Simulation summary

1. indium aluminum oxide InAlO3 (C2/m), (001)-oriented surface, 5.9 Å film: PBE+D3(BJ) (remark: doubtful: it includes the strain energy of another functional's geometry) surface energy 1.45 J/m²
2. Ag2CoSn (F-43m), (110) surface, 6.7 Å film: GGA-PBEsol surface energy 0.99 J/m²
3. (001)-oriented B1 aluminium nitride surface, 6.1 Å film: PBEsol+D3 (remark: doubtful: it includes the strain energy of another functional's geometry) surface energy 1.96 J/m²
4. (100)-oriented theta-aluminum(III) oxide surface (C2/m), 17.2 Å film: MACE-MPA-0 (machine-learned potential) surface energy 0.63 J/m²; vs measured: Al2O3 (phase not stated): mean surface energy 0.9 J/m²
5. zinc-blende AlP (F-43m), (110) surface, 11.6 Å film: GGA-PBEsol surface energy 0.99 J/m²
6. (010)-oriented NiCoGeSi surface (P21/m), 9.7 Å film: GGA-PBE (remark: doubtful: it includes the strain energy of another functional's geometry) surface energy 1.93 J/m²
7. rubidium sodium lithium oxide RbNaLi2O2 (Pmn21), (100)-oriented surface, 3.4 Å film: SCAN (remark: doubtful: it includes the strain energy of another functional's geometry) surface energy 0.51 J/m²
8. (010)-oriented Zn2SSe surface (Cm), 5.8 Å film: PET-OMAD-S (machine-learned potential) surface energy 0.47 J/m²
9. TiNiGe2 (Pmn21), (100) surface, 5.8 Å film: GGA-PBEsol surface energy 1.33 J/m²
10. PtPb (P63/mmc), (11-20) surface, 6.5 Å film: SevenNet-l3i5 (machine-learned potential) surface energy 0.64 J/m²
11. Si5C3 (Cm), (010) surface, 6.4 Å film: non-SCC DFTB (tight binding) surface energy 1.18 J/m²
12. HfN (P63/mmc), (10-10) surface, 8.1 Å film: GGA-PBEsol surface energy 2.44 J/m²
13. LiBeP (P4/nmm), (100) surface, 7.2 Å film: PBE+D3(BJ) (remark: doubtful: it includes the strain energy of another functional's geometry) surface energy 1.10 J/m²
14. Ta-Ru-Al compound TaRu2Al (P4/mmm), (110)-oriented surface, 4.4 Å film: GGA-PBE surface energy 2.34 J/m²
15. Cu-Sn compound CuSn4 (Ccce), (110)-oriented surface, 8.3 Å film: PET-OMat-S (machine-learned potential) surface energy 0.41 J/m²
16. (110)-oriented B2 nickel monoaluminide surface (Pm-3m), 16.2 Å film: WC (remark: doubtful: it includes the strain energy of another functional's geometry) surface energy 1.77 J/m²